Calculated properties

Compound; Space group; Functional; Remark; Result
GaMnCa2S5; Cmc21; r²SCAN; -; "ratio of bulk to shear moduli (K/G) 1.92; compressional wave velocity 5.18 km/s; shear wave velocity 2.87 km/s; mean sound velocity vm 3.20 km/s; Debye temperature 346 K; minimum lattice contribution to the thermal conductivity 0.80 W/mK"
LaRbSiTe4; P21/m; r²SCAN+rVV10; -; "effective mass of electrons along the crystallographic b axis 0.31 m_0; electron effective mass at 10° from the a axis 0.64 m_0; electron effective mass at 10° from the normal to the ab plane 1.8 m_0"
CuBiTlCl6; C2; r²SCAN+U+rVV10; -; "convex hull distance ΔE_hull 54 meV per atom; calculated density 4.35 g/cm3; ΔEf with SOC -0.919 eV per atom"
YBa2CsCl8; P2/m; r²SCAN+rVV10; -; formation energy -2.8 eV per atom
AlMn2; I4/mmm; r²SCAN; -; "first-neighbor distance r(Mn–Mn) 2.63 Å; shortest Mn–Al bond length 2.64 Å"
PrTlP2S7; P21/c; r²SCAN+rVV10; 4f levels left out; "dE_g/dP -49.2 meV/GPa; calculated dE_g/d ln V 1.41 eV; calculated rate of change of the minimum vertical gap with the natural logarithm of volume 1.37 eV; bulk modulus 28.7 GPa"
Cu4RhMg5; P4/mmm; r²SCAN; -; "rhodium electric field gradient (Vzz) 3.15 ×10²¹ V/m²; ηQ(Rh) 0.00"
Pd3NiRb2F12; C2; r²SCAN+U; -; largest spin magnetic moment in an atom-centered sphere 1.72 μB